{"formula": "Ca1 Co1 Ge2 Ni1", "sg": "I4̄m2, No. 119", "xc": "PBEsol", "a [angstrom]": 3.964, "lattice parameter c [angstrom]": 10.12, "mass density [g/cc]": 6.331, "⟨dNN⟩ [angstrom]": 2.479}
{"formula": "GeSb2Te4", "sg": "R-3m", "case": "+4.5% biaxial strain in the (0001) plane", "xc": "r2SCAN", "a [angstrom]": 4.487, "lattice parameter c [angstrom]": 36.82, "mass density [g/cc]": 6.412, "⟨dNN⟩ [angstrom]": 3.043, "shortest Sb–X distance (X in the first shell) [angstrom]": 3.074, "d_max from Sb to its first coordination shell [angstrom]": 3.160, "measured": "unstrained GeSb2Te4 (stable, layered, R-3m): density 6.467 g/cm³ (calculated from lattice parameters); unstrained GeSb2Te4 (trigonal, R-3m): a = 4.25, c = 41 Å"}
{"formula": "Mn1 Pt14 Sn1", "sg": "P4/mmm, No. 123", "xc": "r2SCAN", "mass density [g/cc]": 19.48, "⟨dNN⟩ [angstrom]": 2.774, "avg. NN distance at the Pt site (12 neighbors) [angstrom]": 2.798}
{"formula": "Cr2 Cu1 I1 O6", "sg": "R3, No. 146", "xc": "HISS", "net spin moment [μ_B/atom]": 0.6}